DFT results

Formula, Theory, Remark, "Log10 of the rate constant in cm³ molecule⁻¹ s⁻¹ (100 °C, high-pressure limit)", "Log10 of the rate constant in cm³ molecule⁻¹ s⁻¹ (200 °C, high-pressure limit)", "Log10 of the rate constant in cm³ molecule⁻¹ s⁻¹ (300 °C, high-pressure limit)", "Log10 of the rate constant in cm³ molecule⁻¹ s⁻¹ (400 °C, high-pressure limit)"
the gas-phase silylation Pt(MeCp)(CH3)3 + SiHCl3 → Pt(SiCl3)(MeCp)(CH3)2 + CH4, transition-state theory with Eckart tunneling on PBE0-D3(BJ)//ωB97X-D3(BJ), "not checked against measurements; part of the path wasn't followed, so the barrier may be higher", -30.9, -27.6, -25.5, -23.9
the gas-phase ligand exchange IrCl3 + SiH2I2 → IrCl2I + SiH2ClI, transition-state theory with Eckart tunneling on r2SCAN-D4//ωB97X-D3(BJ), "not checked against measurements; overstated, as the saddle lies below the reactants; strong spin-orbit coupling is left out", -9.9, -10.7, -11.5, -12.1
ligand redistribution NbH2F3(g) + SiH4(g) → NbH3F2(g) + SiH3F(g), transition-state theory with Eckart tunneling on PW6B95-D3(BJ)//ωB97X-D3(BJ), not checked against measurements, -18.2, -17.2, -16.5, -15.9
the gas-phase ligand exchange SiH(CH3)2(N(CH3)2) + SiH4 → SiH2(CH3)(N(CH3)2) + SiH3CH3, transition-state theory with Eckart tunneling on PW6B95-D3(BJ)//ωB97X-D3(BJ), not checked against measurements, -49.2, -41.9, -37.1, -33.7
the gas-phase ligand exchange MoF5 + SiH2I2 → MoF4I + SiH2FI, transition-state theory with Eckart tunneling on r2SCAN-D4//ωB97X-D3(BJ), not checked against measurements, -16.9, -16.6, -16.4, -16.2
the gas-phase protolysis SiH(N(CH3)2)3 + CH3SH → Si(N(CH3)2)3(SCH3) + H2, transition-state theory with Eckart tunneling on r2SCAN-D4//ωB97X-D3(BJ), the same calculation in ωB97M-V missed its lab check on rates, -36.9, -32.3, -29.3, -27.1
the gas-phase protolysis VOCl3 + (CH3)3CNH2 → VO((CH3)3CNH)Cl2 + HCl, transition-state theory with Eckart tunneling on ωB97M-V//ωB97X-D3(BJ), this method missed its lab check on rates, -21.6, -20.3, -19.5, -18.8
SiBr3OCH3 + CH3OH → SiBr2(OCH3)2 + HBr (gas-phase protonolysis), transition-state theory with Eckart tunneling on ωB97M-V//ωB97X-D3(BJ), this method missed its lab check on rates, -22.5, -20.9, -19.9, -19.1